DFT results

Task: estimate the PET-OMAD-S (machine-learned potential) result for V<sub>3</sub>WC<sub>4</sub> (Amm2).
Answer: compression modulus 221 GPa

Q: What does PET-MAD-S 1.6 (machine-learned potential) give for Cs3Ga3SbAs2H3 (R3)?
A: The compression modulus is 32 GPa.

Task: estimate the GGA-PBEsol result for CaCsCO<sub>3</sub>F (P-6m2).
Answer: compression modulus 53 GPa

Task: estimate the GGA-PBEsol result for CdGeTeO<sub>6</sub> (P312).
Answer: compression modulus 130 GPa

Q: What does GGA-PBEsol give for InTi<sub>3</sub>N (Pm-3m)?
A: The compression modulus is 167 GPa.

Task: estimate the PET-MAD-S 1.6 (machine-learned potential) result for InPdBa (P-6m2).
Answer: compression modulus 46 GPa

Task: estimate the PET-OMAD-S (machine-learned potential) result for Zn3HgSSeTe2 (Cm).
Answer: compression modulus 54 GPa

Q: What does HSE give for TlNb<sub>2</sub> (I4/mmm)?
A: The compression modulus is 145 GPa.

Q: What does PET-MAD-S 1.6 (machine-learned potential) give for LaAgCuZn3 (P-6m2)?
A: The compression modulus is 85 GPa.

Task: estimate the SevenNet-l3i5 (machine-learned potential) result for Hf3Ru2Ir (P4/mmm).
Answer: compression modulus 214 GPa

Q: What does HSE give for Si<sub>2</sub>GeGa (Cm)?
A: The compression modulus is 59 GPa.

Task: estimate the PET-OMat-S (machine-learned potential) result for La2IrNi2 (Immm).
Answer: compression modulus 95 GPa

Q: What does rVV10 give for MoWTa<sub>2</sub>Se<sub>8</sub> (P3m1)?
A: The compression modulus is 49 GPa.

Q: What does GGA-PBEsol give for InAgNi<sub>2</sub> (P4/mmm)?
A: The compression modulus is 153 GPa.

Task: estimate the PET-OMAD-S (machine-learned potential) result for InKS<sub>2</sub> (R3m).
Answer: compression modulus 46 GPa

Task: estimate the GGA-PBEsol result for GaCa<sub>2</sub>Sr (P4/mmm).
Answer: compression modulus 22 GPa

Task: estimate the HISS result for BiAuPt<sub>6</sub> (Fm-3m).
Answer: compression modulus 221 GPa

Q: What does SevenNet-0+D3(BJ) (machine-learned potential) give for Ag<sub>2</sub>CsBr<sub>3</sub> (Immm)?
A: The compression modulus is 25 GPa.

Q: What does GGA-PBEsol give for OsLiF<sub>6</sub> (P312)?
A: The compression modulus is 27 GPa.

Q: What does HSE give for Al<sub>4</sub>NP<sub>3</sub> (R3m)?
A: The compression modulus is 103 GPa.

Task: estimate the PET-MAD-S 1.6+D3(BJ) (machine-learned potential) result for TaKF<sub>6</sub> (R-3m).
Answer: compression modulus 26 GPa

Task: estimate the Tersoff (force field) result for Ge3Si7 (R3m).
Answer: compression modulus 91 GPa

Task: estimate the r²SCAN+rVV10 result for Sn<sub>2</sub>TiS<sub>4</sub>Se<sub>2</sub> (P-3m1).
Answer: compression modulus 36 GPa

Q: What does PET-OMat-S (machine-learned potential) give for AlIn<sub>4</sub>Sb<sub>5</sub> (I-4m2)?
A: The compression modulus is 41 GPa.